According to PBEsol + Landauer transport, intergranular Co in hcp Ru (Σ7 (0001) twist boundary) (substitutional (Ru replaced), solute loading 2.26 atoms per nm²) (remark: the same calculation in r2SCAN missed its lab check on pure metals' clean boundaries; what a magnetic solute adds depends strongly on the functional; the functionals differ on the solute's moment; may not be converged) has an impurity-induced excess boundary resistance (resistance × area) of -0.010 fΩ m², a RA product of 0.615 fΩ m², a mean electron reflectivity of 50.8 % and a Landauer–Büttiker conductance per unit area of 0.8255 ×10¹⁵ S/m².
At the LAK + Landauer transport level, C at the asymmetric 35.4° grain boundary (1 -4 1)/(-11 -4 5) (Σ27) in fcc Cu (lowest arrangement found, 2.46 solute atoms per nm²) (remark: the same calculation in r2SCAN missed its lab check on pure metals' clean boundaries; the solute changed the boundary's structure) shows an impurity-induced excess boundary resistance (resistance × area) of 0.185 fΩ m², a RA product of 0.356 fΩ m², a mean electron reflectivity of 28.6 % and a Landauer–Büttiker conductance per unit area of 0.8053 ×10¹⁵ S/m².
At the r2SCAN + Landauer transport level, B solute at the Σ19(116)[1-10] symmetric tilt GB in bcc Mo (solute in interstitial positions, 3.27 per nm² of boundary area) (remark: this method missed its lab check on pure metals' clean boundaries; may not be converged) shows an impurity-induced excess boundary resistance (resistance × area) of 0.047 fΩ m², a RA product of 0.898 fΩ m², a mean electron reflectivity of 52.6 % and a Landauer–Büttiker conductance per unit area of 0.5861 ×10¹⁵ S/m².
According to PBEsol + Landauer transport, substitutional Ni on Sc sites at the Σ5 (210)[001] STGB in L1₂ Al3Sc (with 0.89 solute atoms per square nanometre) (remark: the same calculation in r2SCAN missed its lab check on pure metals' clean boundaries; may not be converged) has an impurity-induced excess boundary resistance (resistance × area) of 0.31 fΩ m², a RA product of 1.79 fΩ m², a mean electron reflectivity of 50.8 % and a Landauer–Büttiker conductance per unit area of 0.2847 ×10¹⁵ S/m².
According to LAK + Landauer transport, Ni_Al substitution at the Σ3 (112)[1-10] STGB in CsCl-type RuAl (with 4.59 solute atoms per square nanometre) (remark: the same calculation in r2SCAN missed its lab check on pure metals' clean boundaries; a lower, rearranged form isn't counted; the solute changed the boundary's structure; may not be converged) has an impurity-induced excess boundary resistance (resistance × area) of 0.742 fΩ m², a RA product of 1.44 fΩ m², a mean electron reflectivity of 66.3 % and a Landauer–Büttiker conductance per unit area of 0.4605 ×10¹⁵ S/m².
According to PBEsol with spin–orbit coupling + Landauer transport, Sc at the Σ11 (113)[1-10] STGB in fcc Ir (substitutional (Ir replaced), solute loading 8.16 atoms per nm²) (remark: the same calculation in r2SCAN missed its lab check on pure metals' clean boundaries; may not be converged) has an impurity-induced excess boundary resistance (resistance × area) of 0.92 fΩ m², a RA product of 1.25 fΩ m², a mean electron reflectivity of 70.7 % and a Landauer–Büttiker conductance per unit area of 0.5669 ×10¹⁵ S/m².
At the r2SCAN + Landauer transport level, C at the Σ3 (112)[1-10] symmetric tilt grain boundary in fcc Rh (interstitial, 5.65 solute atoms per nm²) (remark: this method missed its lab check on pure metals' clean boundaries; the solute changed the boundary's structure; the functionals differ widely on the added resistance; may not be converged) shows an impurity-induced excess boundary resistance (resistance × area) of 0.036 fΩ m², a RA product of 0.404 fΩ m², a mean electron reflectivity of 48.3 % and a Landauer–Büttiker conductance per unit area of 1.196 ×10¹⁵ S/m².
At the LAK + Landauer transport level, interstitial F at the (110) twin boundary in MnP-type NiSi (1.47 solute atoms per nm²) (remark: the same calculation in r2SCAN missed its lab check on pure metals' clean boundaries) shows an impurity-induced excess boundary resistance (resistance × area) of 0.46 fΩ m², a RA product of 1.65 fΩ m², a mean electron reflectivity of 49.7 % and a Landauer–Büttiker conductance per unit area of 0.3015 ×10¹⁵ S/m².